Calculated properties

calcium dioxide (space group Cmcm) / r2SCAN+rVV10 (remark: doubtful: it includes the strain energy of another functional's geometry) / ΔE relative to Immm 58.82 meV/atom